DFT results

r2SCAN + SOC gives Sr2CuCrO3S (P4/nmm, No. 129) a magnetic anisotropy constant of -0.023 MJ/m³ and a magnetic anisotropy energy of -0.017 meV per magnetic atom.
r²SCAN predicts that the 189Os Mössbauer parameters of potassium sodium osmium oxide (K3NaOs2O8) (P-3m1, No. 164) has a quadrupole coupling (Os) of -3.36 mm/s, a field gradient Vzz (Os) of -4.72 ×10²¹ V/m² and a field gradient's asymmetry (Os) of 0.01.
r²SCAN gives CuAu5Al4 (Immm) a field gradient's asymmetry (Cu) of 0.39.
r2SCAN + SOC predicts that ordered Ta0.5Nb0.5Mn2 (P-3m1, No. 164) has an orbital moments (spins along [−0.05 −0.10 1], Ta) of 0.009 μB, an orbital moments (spins along [−0.05 −0.10 1], Nb) of -0.009 μB, an orbital moments (spins along [0.50 1 0.03], Ta) of 0.012 μB and an orbital moments (spins along [0.50 1 0.03], Nb) of -0.006 μB.
r²SCAN predicts that La2IrPdZn intermetallic (P4/nmm, No. 129) has a field gradient Vzz (Ir) of 12.9 ×10²¹ V/m², a field gradient's asymmetry (Ir) of 0.00, a quadrupole coupling size (Ir) of 255 MHz and a highest NQR line (Ir) of 127 MHz.
HSE06 + SOC predicts that conduction electrons in titanium iron platinum antimonide (Ti2FePtSb2) (I-42d, No. 122) has a highest power factor over relaxation time (300 K) of 19 ×10¹⁰ W/(m K² s), a highest power factor over relaxation time (600 K) of 39 ×10¹⁰ W/(m K² s) and a highest power factor over relaxation time (900 K) of 47 ×10¹⁰ W/(m K² s).
r2SCAN + SOC gives Fe3Co4Pt intermetallic (P4/mmm, No. 123) a magnetic anisotropy constant of 0.69 MJ/m³ and a magnetic anisotropy energy of 0.058 meV per magnetic atom.
HSE06 gives a configurationally random alloy of SnTe0.375Se0.625 (Pnma, No. 62) a computed gap bowing of 0.09 eV.
r²SCAN gives VAgAl2 intermetallic (P4/mmm, No. 123) an energy above hull of 93 meV/atom.
r2SCAN+rVV10 shifted to the HSE06 gap predicts that K2Tl2Se2S (C2/m, No. 12) has a refractive index at 589 nm of 2.02.
r2SCAN+rVV10 predicts that NpNCl (R-3m, No. 166) has a nearest neighbours (Np–N) of 2.27 Å and a nearest neighbours (Np–Cl) of 2.86 Å.
r²SCAN gives the 193Ir Mössbauer parameters of Rh3Ir2Cu intermetallic (P4/mmm, No. 123) a quadrupole splitting (Ir) of -0.10 mm/s, a field gradient Vzz (Ir) of -0.63 ×10²¹ V/m² and a field gradient's asymmetry (Ir) of 0.00.
r²SCAN predicts that 8H-silicon carbide (P63mc, No. 186) has a refractive indices for light polarised (across c) of 2.562 and a refractive indices for light polarised (along c) of 2.593. Experimentally, SiC (6H, P63mc) has a refractive index of 2.7553 (at 467 nm, along c, prism). Experimentally, SiC (phase not stated) has a refractive index of 2.68 (at 496 nm, in the basal plane).
r2SCAN+rVV10 with HSE06 band edges predicts that the cubic PbS(110)/orthorhombic InVO4(001) heterointerface (remark: this method missed its lab check) has a conduction offset (film less substrate) of -0.94 eV.
r²SCAN predicts that Ti2CrFeIr2Al2 (P-4m2, No. 115) has a field gradient's asymmetry (Cr) of 0.28.
r2SCAN+rVV10 predicts that TaPtTe2 (P21/c) has a field gradient Vzz (Pt) of 22.5 ×10²¹ V/m² and a field gradient's asymmetry (Pt) of 0.36.
HSE06 + SOC gives electrons in ZnAl2Se4 (Fd-3m) a Seebeck coefficient at 600 K (doping 1e+18 per cm³) of -554 μV/K, a Seebeck coefficient at 600 K (doping 1e+19 per cm³) of -359 μV/K, a Seebeck coefficient at 600 K (doping 1e+20 per cm³) of -183 μV/K and a Seebeck coefficient at 600 K (doping 1e+21 per cm³) of -56 μV/K.
r²SCAN gives the 197Au Mössbauer parameters of Ba3Mg4Au4 intermetallic (I-43m, No. 217) a quadrupole splitting (Au) of -1.94 mm/s, a field gradient Vzz (Au) of -18.3 ×10²¹ V/m² and a field gradient's asymmetry (Au) of 0.00.
HSE06 gives the nitrogen vacancy (V_{N}) in amorphous Hf–Si–N–O (18.2 at.% Hf, 18.2 at.% Si, 18.2 at.% N and 45.5 at.% O) (average over sites) (remark: this method missed its lab check in oxides; a learned potential made the glass) a vertical level above valence band (charge +3 to +2) of 3.59 eV, a vertical level below conduction band (charge +3 to +2) of 0.87 eV, a vertical level above valence band (charge +2 to +3) of 0.52 eV, a vertical level below conduction band (charge +2 to +3) of 3.87 eV, a vertical level above valence band (charge +2 to +1) of 3.48 eV and a vertical level below conduction band (charge +2 to +1) of 0.91 eV.
r2SCAN+rVV10 gives HgIn2ICl (C2/m, No. 12) a field gradient Vzz (Hg) of 8.77 ×10²¹ V/m², a field gradient's asymmetry (Hg) of 0.12, a quadrupole coupling size (Hg) of 82.1 MHz and a highest NQR line (Hg) of 41.1 MHz.
r2SCAN + SOC predicts that conduction electrons in Bi2Ge2S5 (P-3m1, No. 164) (remark: The undoped crystal's own electrons and holes change the coefficient by 10 μV/K or more up to 10¹⁹ per cm³ at 600 K and up to 10²⁰ at 900 K, and the second set's often at heavier doping and lower temperature too. Those values, of which some even have their sign reversed, hang on the gap, and on giving electrons and holes the same relaxation time. r2SCAN usually makes a gap too narrow. HSE06 gives these bands a gap of 0.62 eV) has a highest power factor over relaxation time (300 K) of 3.5 ×10¹⁰ W/(m K² s), a highest power factor over relaxation time (600 K) of 15 ×10¹⁰ W/(m K² s) and a highest power factor over relaxation time (900 K) of 25 ×10¹⁰ W/(m K² s).
r2SCAN+rVV10 gives Ba6IrSe2Br3 (C2/m, No. 12) a volume of 36.4 Å³/atom.
r2SCAN + SOC predicts that V2RhAu intermetallic (P4/mmm, No. 123) has a magnetic anisotropy constant of -1.35 MJ/m³ and a magnetic anisotropy energy of -0.24 meV per magnetic atom.
HSE06 + SOC predicts that lithium cerium phosphide (Li2CeP2) (P-3m1, No. 164) (remark: The electrons are so heavy that they may hop rather than move in bands, which the calculation assumes) has a undoped Seebeck coefficient with scattering by density of states (900 K) of 774 μV/K.
r2SCAN+rVV10 with HSE06 band edges predicts that a film of cubic Ba3SnO(110) on trigonal SiO2(10-10) (remark: this method failed a lab check: a barrier's change between two metals on one substrate) has an electron barrier of 2.51 eV and a hole barrier of 5.35 eV.
r2SCAN with HSE06 band edges predicts that a chlorine dopant on an oxygen site (Cl_{O}) in ordered Mg0.125Zn0.875O (P3m1, No. 156) (1b site (1/3, 2/3, 0.88), under the growth conditions most favorable for the defect) (remark: further charges may be stable) has a formation energy with Fermi level in mid gap of -0.48 eV.
HSE06 + SOC gives electrons in LaAgTeS (R-3m) a highest power factor over relaxation time (300 K) of 13 ×10¹⁰ W/(m K² s), a highest power factor over relaxation time (600 K) of 32 ×10¹⁰ W/(m K² s) and a highest power factor over relaxation time (900 K) of 48 ×10¹⁰ W/(m K² s).
r2SCAN+rVV10 with HSE06 band edges gives an aluminum dopant on a zinc site (Al_{Zn}) in ordered ZnTe0.75Se0.25 (P-43m, No. 215) (defect formation energy minimized over growth conditions) (remark: further charges may be stable) a formation energy with Fermi level at valence band top (charge -1) of 3.96 eV.
HSE06 + SOC predicts that tetragonal LaBiOS2 has a undoped carriers of each sign (300 K) of 8.1e+13 per cm³.
r²SCAN predicts that azurite Cu3(CO3)2(OH)2 (for T = 300 K) has a four phonon percent of heat carrying phonons scattering of 8 and a tunnelling percent of conductivity of 6.
r2SCAN+rVV10 with dielectric-dependent hybrid r2SCAN band edges predicts that I-42d AgGaS2(101) on I-42d MgGeP2(101), fit 2 (remark: this method missed its lab check) has a conduction offset (film less substrate) of -0.17 eV.
r2SCAN with HSE06 band edges gives the calcium vacancy (V_{Ca}) in calcium scandium titanium oxide (CaSc2TiO6) (R3, No. 146) a unpaired electrons (charge +1) of 1 and a unpaired electrons (charge 0) of 0.00.